When a Ga atom (bonded to 4 O; 3.41 Å from the defect) at interstitial H (charge -1; as H on metal; nearest metals In at 1.9 Å, In at 2.0 Å, Ga at 3.2 Å, Ga at 3.3 Å and Ga at 3.4 Å) in amorphous InGaZnO$_4$ is calculated with r2SCAN (remark: such values missed their lab check; a learned potential made the glass; usually not the lowest form at this charge; includes a lasting rearrangement of the glass), the quadrupole coupling C_Q of ⁷¹Ga is 22.8 MHz and the field-gradient asymmetry η is 0.79.